Simulation summary

At the HSE level, MgYScHfO6 (space group R3) shows a formation energy of -3.5 eV atom⁻¹.
At the SCAN+rVV10 level, SnB2O3F2 (space group P31m) shows a formation energy of -2.6 eV atom⁻¹.
According to r²SCAN+D3(BJ), CdAl4As4Se (space group R3m) (remark: doubtful: it includes the strain energy of another functional's geometry) has a formation energy of -0.6 eV atom⁻¹.
According to WC, SrCa2NAs (space group P4/mmm) has a formation energy of -1.1 eV atom⁻¹.
According to PET-OMAD-S (machine-learned potential), AgRhS2 (space group P-3m1) has a formation energy of -0.3 eV atom⁻¹.
At the BEEF-vdW level, Fr2PdPtO4 (space group Amm2) (remark: doubtful: it includes the strain energy of another functional's geometry) shows a formation energy of -0.9 eV atom⁻¹.
At the PET-MAD-S 1.6 (machine-learned potential) level, CsNa4H5 (space group C2/m) shows a formation energy of -0.2 eV atom⁻¹.
At the r²SCAN level, WTiNb2C4 (space group Pmm2) shows a formation energy of -0.2 eV atom⁻¹.